GaSb (gallium antimonide) (I-4m2, tetragonal), (100) facet, 16.6 Å slab / PET-MAD-S 1.6 (machine-learned potential) / surface energy: 0.42 J/m2
Co-Cu compound CoCu2 (P-3m1, trigonal), (11-20) facet, 6.2 Å slab / EAM (force field) / surface energy: 1.90 J/m2
Mn2CdSi (manganese cadmium silicide) (P4/mmm, tetragonal), (110) facet, 7.7 Å slab / RPBE (remark: doubtful: it includes the strain energy of another functional's geometry) / surface energy: 1.03 J/m2
VMo2GeSi5 (Cm), (010) surface, 9.0 Å film / LDA (remark: doubtful: it includes the strain energy of another functional's geometry) / surface energy: 2.36 J/m2
ZrTiSi2 (zirconium titanium silicide) (Pmc21, orthorhombic), (010) facet, 10.2 Å slab / SevenNet-0 (machine-learned potential) / surface energy: 2.04 J/m2
BaSeS (Cc), (010) surface, 9.9 Å film / PBE / surface energy: 0.50 J/m2
Pd2GeSi(010) (Pmc21, orthorhombic), 6.3 Å slab / PET-OMAD-S (machine-learned potential) / surface energy: 1.66 J/m2
PdAg2 (Immm), (001) surface, 17.3 Å film / revPBE (remark: doubtful: it includes the strain energy of another functional's geometry) / surface energy: 0.81 J/m2